Calculated properties

Formula & System & Theory & Remark & Result \\
\hline
Ir(CH$_{2}$CHCH$_{2}$)$_{3}$ on O-precovered Ir(211) (7.7 O/nm²) & 1.82 nm² cell & optB88-vdW//rev-vdW-DF2 & the same calculation in rev-vdW-DF2 missed its lab check on clean surfaces & adsorption energy E$_{ads}$ (negative = bound) -2.37 eV \\
MoOCl$_{4}$ on Cl-precovered Mo(321) (7.2 Cl/nm²) & 1.11 nm² cell & r²SCAN+rVV10//rev-vdW-DF2 & the same calculation in rev-vdW-DF2 missed its lab check on clean surfaces; an adsorbed state may be short-lived; it may split as it lands & adsorption energy E$_{ads}$ (negative = bound) -3.41 eV; change in adsorption energy relative to the clean surface (positive = weaker binding) 4.19 eV \\
MeCpPtMe3 adsorbed on clean Ru(0001) & coverage 0.99 per nm², intact & rev-vdW-DF2 & the same calculation in r2SCAN+rVV10 missed its lab check; partly dissociated, with a bond stretched by over 18%; at best metastable, as a reacted form is lower in r2SCAN+rVV10 & adsorption energy (negative if bound) -2.20 eV \\